First-principles data

We ran DFT (r2SCAN) on Zr4RuPt (I422) (wavelength: 633, thickness: 10) and found that its least plasma energy over polarisations is 3.26 eV, its ratio of the second-greatest to the greatest of the three principal plasma energies is 1, its reflectance at 633 nm is 57 %, its plasmonic quality −ε1/ε2 at 633 nm is 0.01, its lightness L* is 80 and its redness a* is 0.00.

We ran DFT (r2SCAN) on TeI4F2 (I4/mmm) and found that its least plasma energy over polarisations is 0.22 eV, its share of sunlight that a flat surface absorbs is 46 %, its plasmonic quality −ε1/ε2 at 633 nm is 0.00, its reflectance at 633 nm is 58 % and its transmittance of daylight through a film 10 nm thick is 39 %.

When PtTlBi (F-43m) (wavelength: 633, thickness: 10) is calculated with DFT (PBEsol), the least plasma energy over polarisations is 6.11 eV, the reflectance at 633 nm is 77 %, the plasmonic quality −ε1/ε2 at 633 nm is 1.11, the lightness L* is 88, the redness a* is -2 and the yellowness b* is 17.

When Ti5Tc2Zn (P4/mmm) (wavelength: 633, thickness: 10) is calculated with DFT (r2SCAN), the least plasma energy over polarisations is 2.07 eV, the reflectance at 633 nm is 50 %, the plasmonic quality −ε1/ε2 at 633 nm is 0.00, the lightness L* is 77, the redness a* is -1 and the yellowness b* is -2.